LDA run on polar orthorhombic (Pca21) ZrO2 with Zn on 6.25% of the cation sites and Mo on 6.25% of the cation sites, stress-free, one quasi-random Zr28Zn2Mo2O64 cell (remark: not checked against measurements) finished: Hill average of the bulk modulus, K_H = 205 GPa, VRH shear modulus = 96 GPa
rev-vdW-DF2 run on uncoated beta-Mo2N(001), ordered monolayer of the carboxylic acid C9H18O2 (R-COOH → RCOO* + ½ H2, R = octyl), 3.69 molecules per nm², 2 per cell (remark: this kind of calculation missed its lab check; r2SCAN+rVV10's magnetism here may be an artefact; such changes were mostly too negative) finished: work function difference (coated minus uncoated) = -0.90 eV
r²SCAN run on amorphous 1:1:2 indium-gallium-zinc oxide, O atom (bonded to 4 Zn; 3.84 Å from the defect) at an O vacancy with one H 2.1 Å away (charge -1; as H on metal; the missing O was bonded to 1 Ga and 3 Zn; the metals nearest to the vacant site are Ga at 1.5 Å, Zn at 1.7 Å, Zn at 1.8 Å, Zn at 2.0 Å and Zn at 3.3 Å) (remark: not checked against measurements; a learned potential made the glass; it may ionize in a larger cell; metals trap two of the electrons, and in HSE06 such forms are almost never as stable as charge +1; without the cell's charged background, about 0.2 eV higher per unit of positive charge; with the core hole its sign may differ) finished: initial-state O 1s binding energy relative to the average for oxygen in the defect-free film = -0.11 eV, O 1s BE shift (initial state only, same atom, defective minus pristine) = 0.03 eV
rev-vdW-DF2 run on transition state for diffusion of S into the Al-terminated γ-TiAl(110) surface, indices of the four-atom cell, 1.5 S atoms/nm², between its most stable site on the surface and that up to 2.15 Å deep (remark: the saddle leads to a state with a displaced host atom) finished: largest shift in a host atom's position = 2.53 Å, host deformation energy = 3.39 eV
HSE06 on r²SCAN geometries run on Ga-Zn-O in the amorphous phase (Ga:Zn at. ratio 1:5), Zn atom (bonded to 5 O; 2.78 Å from the defect) at interstitial H (charge +1; as a hydroxyl; nearest metals Zn at 2.4 Å, Zn at 2.5 Å, Zn at 2.6 Å, Zn at 2.8 Å and Zn at 2.8 Å) (remark: such values missed their lab check; a learned potential made the glass) finished: zinc-67 quadrupolar coupling C_Q = -27.1 MHz
r²SCAN run on ZB InP, rhenium dopant on an indium site, in its lowest form at each charge finished: one third of the trace of the isotropic elastic dipole tensor, Tr(P)/3, in the 0 charge state (positive if the defect expands the lattice) = -6.2 eV
r²SCAN on r²SCAN+rVV10 geometries run on hydroxylated (001) face of anatase-phase TiO2 bearing 4.7 terminal OH groups per square nanometer, C atom (in C5H9N2, which has no bond to the surface; bonded to H, C and N; one of 2 alike) of reacted 1,3-dimethylimidazol-2-ylidene (turned into C5H9N2 (with H from the slab, with no bond to the surface)), coverage 0.78 per nm² (remark: the real surface's full reconstruction is left out; other products may be lower) finished: net Bader charge of the carbon atom in the ground state = 0.35 e, final-state Bader charge of C, including the core-hole charge = -0.77 e, gain in QTAIM electron population of the adsorbate due to the core hole (exaggerates the charge transfer) = 0.09
optB88-vdW//rev-vdW-DF2 run on reaction SiOCH3* → CH3O* + Si* on Si-terminated ZrSi2(021) (axes c < a < b) (remark: the same calculation in rev-vdW-DF2 missed its lab check) finished: activation energy from the adsorbed reactant = 0.98 eV
r²SCAN run on 4H-SiC in P63mc, N on C's site next to O on C's site, on the hexagonal site of C and the hexagonal site of C, net spin 1 μB at charge +2 and 0 μB at charge +1, in a metastable form at charge +1 (remark: the pair isn't bound at some charges; such energies were too low in their lab check) finished: vertical transition energy for radiative electron capture, initial charge state +2 = 0.58 eV, vertical photoionization energy for electron emission from charge state +1 = 2.26 eV, vertical emission energy for recombination of a valence band hole with the defect in charge state +1 = 0.35 eV, vertical optical transition energy for hole ionization at q = +2 = 2.02 eV
HSE run on bixbyite In2O3 in Ia-3, bismuth dopant on an indium site, charge +1, spin 1/2, on the In site with 6 O at a mean 2.19 Å, about C2 symmetry, nucleus: O with 3 In at 2.17 to 2.26 Å and 1 Bi at 2.23 Å, 2.23 Å from the atom with the most spin, mean of 2 alike finished: ¹⁷O hyperfine coupling (A_xx + A_yy + A_zz)/3 = -52.0 MHz, anisotropic ¹⁷O hyperfine coupling constant b (A∥ = a + 2b) = -17.6 MHz, spin density integrated over the atom's Voronoi cell = 0.105 electrons, atomic s spin population ρ_s (PAW sphere) = 0.007 electrons, p-projected spin magnetization within the atom's PAW sphere = 0.089 electrons
GGA-PBEsol run on magnesium-doped HfO2 in the polar Pca2_1 phase, Mg on 3.12% of cation sites with compensating V_O on 1.56% of O sites, clamped to the polar phase's (001) plane at +2% biaxial strain, in its own lowest orientation, one quasi-random Hf31MgO63 cell (remark: not checked against measurements) finished: relative energy (polar Pca2_1 film = 0) = -14.2 meV per formula unit
HISS + one-dimensional multiphonon theory with HSE06 coupling run on rutile SnO2 in P42/mnm, Fe on Sn's site, net spin 3 μB at charge +1 and 4 μB at charge 0 (remark: a lower electronic state was found; other routes probably dominate; such values missed their lab check badly, and real capture can be far faster) finished: direct multiphonon-emission cross section for valence-band hole capture at 300 K, q = 0 = 1.6e-17 cm²
ωB97X-D3(BJ) run on reactant-side complex in the gas-phase protolytic ligand exchange RuF5 + (CH3)2NNH2 → Ru(CH3N(CH3)NH)F4 + HF, quartet (remark: spin-contaminated) finished: relative entropy at 298 K and 1 bar (vs. separated reactants) = -132.8 J/(mol K), Hirshfeld charge of the first reactant fragment = -0.67 e, net spin population on the first reactant fragment = 3.98
transition-state theory with Eckart tunneling on PW6B95-D3(BJ)//ωB97X-D3(BJ) run on the gas-phase ligand exchange Co(Me-amd)2 + BH3 → CoH(Me-amd) + BH2N(C(CH3)(NCH3))(CH3), Me-amd: N,N'-dimethylacetamidinate (remark: not checked against measurements; in ωB97M-V at 300 °C it's limited by collisions, so only an upper bound; a far lower saddle may exist; overstated, as the saddle lies below the reactants; the pair may be trapped as a complex; a second search found a slower path, over a saddle) finished: log₁₀ of the rate coefficient in cm³ molecule⁻¹ s⁻¹ at 100 °C in the high-pressure limit = -9.2, log₁₀ of the rate coefficient in cm³ molecule⁻¹ s⁻¹ at 200 °C in the high-pressure limit = -9.2, log₁₀ of the rate coefficient in cm³ molecule⁻¹ s⁻¹ at 300 °C in the high-pressure limit = -9.1, log₁₀ of the rate coefficient in cm³ molecule⁻¹ s⁻¹ at 400 °C in the high-pressure limit = -9.2
CCSD(T) with measured sublimation enthalpies and rev-vdW-DF2's formation energy of the solid run on reaction NiCp(NO)(g) + 2 Al(CH3)3(g) + H2(g) → NiAl(s) + AlCp(g) + CO(g) + 1/2 N2(g) + 5 CH4(g) finished: 298 K reaction enthalpy = -4.58 eV
r²SCAN on HSE06 geometries run on monoclinic HfO2 in P21/c, N on O's site next to Y on Hf's site, charge -1, spin 1/2, on the O site with 4 Hf at a mean 2.20 Å, about C1 symmetry, nucleus: O with 2 Hf at 2.00 to 2.08 Å and 1 Y at 2.16 Å, 2.67 Å from the atom with the most spin (remark: this charge is never the stable one; in a test radical the isotropic part was over 25% off the all-electron value) finished: ¹⁷O hyperfine coupling (A_xx + A_yy + A_zz)/3 = -8.30 MHz, anisotropic ¹⁷O hyperfine coupling constant b (A∥ = a + 2b) = -4.84 MHz
optB88-vdW//rev-vdW-DF2 run on *RuCl2(CO)3 decomposition to *RuCl2(CO)2 + *CO over the Al-terminated (100) facet of RuAl already covered by 3.7 Cl adatoms per nm², 1.07 nm² cell (remark: the same calculation in rev-vdW-DF2 missed its lab check on clean surfaces' barriers; the search may have missed a lower arrangement of the layer) finished: activation energy from the adsorbed reactant = 1.12 eV, transition-state energy relative to the gas-phase reactant = -3.17 eV, transition-state energy relative to that on the clean surface, both referenced to the gas phase = 0.63 eV
HSE run on h-BN, beryllium dopant on a boron site, at the measured lattice, charge 0, spin 1/2, about C2v symmetry, nucleus: N with 2 B at 1.44 Å and 1 Be at 1.58 Å, with the most spin finished: p-projected spin magnetization within the atom's PAW sphere = 0.307 electrons
harmonic transition-state theory on r²SCAN+rVV10//rev-vdW-DF2 run on reaction Rh(CH2CHCHCH2)(Cp)* → Rh(cyclo[CCHCHCHCH])(CH2CHCHCH2)* + H* on Rh(211) precovered with 7.3 CO per nm², 1.78 nm² cell (remark: the same calculation in rev-vdW-DF2 missed its lab check on clean surfaces' barriers; the slab's lower magnetic state isn't used; may be too fast, as any rise to the separated fragments isn't counted) finished: lg(k_fwd/s⁻¹) at 200 °C = 1.1, lg(k_fwd/s⁻¹) at 300 °C = 3.2, lg(k_fwd/s⁻¹) at 400 °C = 4.7, log10 of the reactive sticking probability at 300 °C, assuming no blocking by the layer = 0.0
PBE0-D3(BJ)//ωB97X-D3(BJ) run on the gas-phase ion-pair formation e⁻ + Co(CF3)(CO)3 → Co(CO)3⁺ + CF3⁻ + e⁻ (remark: not checked against measurements; a ground state's spin is unsure) finished: thermochemical threshold at 0 K = 7.52 eV
HSE run on InGaZnO4 in P2/m, vanadium (V, which isn't a vacancy) on Ga's site, Ga and Zn ordered in rows, charge 0, spin 1, about Cs symmetry, nucleus: O with 1 V at 1.89 Å, 2 Zn at 1.98 Å and 1 Ga at 2.15 Å, 1.89 Å from the atom with the most spin finished: ¹⁷O hyperfine coupling (A_xx + A_yy + A_zz)/3 = 3.26 MHz, anisotropic ¹⁷O hyperfine coupling constant b (A∥ = a + 2b) = -2.15 MHz, e²qQ/h for ¹⁷O = 2.20 MHz, η = 0.32, spin density integrated over the atom's Voronoi cell = 0.015 electrons, atomic s spin population ρ_s (PAW sphere) = -0.001 electrons
LAK on r²SCAN geometries run on Ga-Zn-O in the amorphous phase (Ga:Zn at. ratio 5:1), O atom (bonded to 3 Ga; 1.75 Å from the defect) at an O vacancy with one H 3.9 Å away (charge +1; as H on metal; the missing O was bonded to 3 Ga; the metals nearest to the vacant site are Ga at 1.8 Å, Ga at 2.1 Å, Ga at 2.4 Å, Ga at 2.9 Å and Ga at 3.2 Å) (remark: such values missed their lab check; a learned potential made the glass) finished: NQCC C_Q for ¹⁷O = 4.93 MHz
PBEsol ΔSCF on r²SCAN+rVV10 geometries run on hydroxylated w-ZnO(0001) with a bridging OH coverage of 5.6 nm⁻², C atom (in C2H7O3Sn; bonded to 3 H and O; one of 2 alike) of the adsorbed product of the step O-Sn(OMe)3* + H2O → O-Sn(OH)(OMe)2* + MeOH (earlier: Sn(OMe)4 monomer binds at O-H and loses OMe as MeOH), coverage 0.92 per nm² (remark: its lab check passed, but had no case like this; the slab has an unscreened polarization field; the slab's own field lowers the top's lines by roughly 0.2 eV against the substrate's; the product may have lower forms) finished: BE(C 1s) relative to E_vac of the surface prior to adsorption (single-line experimental calibration) = 289.35 eV
PBEsol ΔSCF on r²SCAN+rVV10 geometries run on pristine Cu(100), O atom (in CO; bonded to C) of reacted Mo(CO)6 (split into C5MoO5 (on Cu) and CO (on Cu)), coverage 0.99 per nm² (remark: its lab check passed, but had no case like this; other products may be lower) finished: O 1s BE (vs. E_F, one-point calibration to experiment) = 530.87 eV